DFT-r2SCAN gives a neutral As-site vacancy (next to 4 Al) in trigonal InAl3P2As2 [P3m1, No. 156] (cell size N_atoms = 32) (remark: doubtful: the moment doesn't fit the electron count, so bands are partly filled on this k-mesh) a net spin moment of the cell of 0.778 μB and a largest spin moment on one atom of 0.077 μB. DFT-PBEsol predicts that Ca substituting for Ba in Ba6IrPt2 [R-3] (1 in 24) has a density of states within about 0.4 eV of the Fermi level of 0.648 states/eV per atom. r2SCAN+rVV10 gives the (010) surface of WInO4 [Cmmm] (3.5 Å film) a density of states within about 0.2 eV of the Fermi level of 0.604 states/eV per atom. DFT-PBEsol gives AuPO4 [C2/c] a volume of 14.4 Å³ per atom. DFT-PBEsol predicts that a (110)-oriented tetragonal CoCu8 surface [I4/mmm, No. 139] (thickness t = 10.6 Å) has a net moment of 0.13 μB per atom. DFT-HSE06 predicts that tetragonal KAuS2 [P4/mbm, No. 127] has a lattice constant a of 7.621 Å, a lattice constant c of 3.508 Å, a density of 4.893 g/cm³, a mean distance to the nearest neighbour of 2.617 Å and a mean distance from S to its 2 nearest neighbours of 2.353 Å. DFT-r2SCAN predicts that a (100) thin film of La2Rh2Pd (about 9 Å thick, orientation given in the ordered crystal's axes, with lutetium in place of the outermost lanthanum) has a work function of 3.75 eV. SevenNet-l3i5 (machine-learned potential) predicts that Nb substituting for V in Ti3VC2P2 [P3m1] (1 in 4) has a substitution energy of 0.46 eV. SevenNet-0 (machine-learned potential) predicts that Ru3CuAl2 [P-3m1] has an energy of formation of -0.26 eV per atom. HISS gives a (010)-oriented rhombohedral CdGa4Bi4S surface [R3m, No. 160] (thickness t = 8.9 Å) an ionization potential of 4.80 eV. DFT-r2SCAN predicts that hexagonal BaAuCu [P-6m2, No. 187] has a lattice constant a of 4.553 Å and a lattice constant c of 4.428 Å. HISS predicts that a (010)-oriented monoclinic Li3SbNi2O6 surface [C2/m, No. 12] (thickness t = 4.5 Å) has an electron affinity of 2.35 eV.